formula, symmetry, case, experiment, functional, remark, result
Bi1 Br6 Sb1, -, two-dimensional crystal, -, HSE06 hybrid DFT, -, ionization potential 7.5 eV
Sc3InAl2N6, C2, -, -, PBE0, -, theoretical widest gap near the Fermi level 3.225 eV; theoretical gap between filled and empty levels 3.225 eV
Li2 N3 Na1 O6, Imm2, -, -, DFT (PBEsol), doubtful, hole mass (harmonic mean over directions) 3.949 m_e
Se2 Sn1 Te2 Ti1, -, two-dimensional crystal, -, HSE06 hybrid DFT, doubtful: this k-mesh is coarse for a metal, work function 5.5 eV
roquesite (copper indium sulfide), -, "(110) surface, 7.9-Å-thick slab", "bulk CuInS2 (chalcopyrite, I-42d): band gap = 1.5 eV", PBE+D4, -, theoretical smallest direct gap 0.681 eV
manganese aluminum germanide (MnAlGe), -, "(001) surface slab, thickness ~12 Å, In replacing the outermost Al atoms", -, DFT (PBEsol), -, work function 4.6 eV
(11-20)-oriented Pt1 Se1 Te1 surface, P3m1, 9.8-Å-thick slab, -, DFT (PBE), -, work function 4.7 eV
SnGeSb2TeSe4, Cm, -, -, DFT (PBE), -, density 5.479 g/cm³; mean distance to the nearest neighbour 2.709 Å; lattice constant a 13.30 Å; lattice constant b 5.965 Å; lattice constant c 9.385 Å; β of the conventional cell 134.4 °
Ge1 Si1, Pmma, +3% biaxial strain in the (010) plane ({110} of the parent cubic lattice), -, DFT (PBEsol), -, lattice constant a 4.044 Å; lattice constant b 3.882 Å; lattice constant c 5.720 Å
Au1 Pt1, P4/mmm, -, -, DFT (PBEsol), doubtful, density of states within about 0.4 eV of the Fermi level 0.798 states/eV per atom
C2 N2 Nb3 Ti1, P-6m2, "V_C^{×}, 32 atoms/cell", -, r2SCAN meta-GGA, -, density of states within about 0.4 eV of the Fermi level 0.440 states/eV per atom
Fe2Ni3, Immm, -, -, PET-OMat-S (machine-learned potential), -, formation energy -0.1 eV/atom
(11-20)-oriented Ag1 Cu1 Si1 Sr1 surface, R3m, 4.2-Å-thick slab, -, DFT-LDA, -, surface energy 1.0 J/m2
N2 Si1 Sr1, Cmce, -, -, DFT (PBE), doubtful: it includes the strain energy of another functional's geometry, formation energy -1.2 eV/atom
InGaSSe, R3m, "Zn substituting for In, 1 in 7", -, PBE+D3(BJ), -, substitution energy 0.5 eV
GeSb2Se4, R3m, -, -, DFT-LDA, doubtful: the gap is so narrow that the bands may be inverted, hole mass (harmonic mean over directions) 0.114 m_e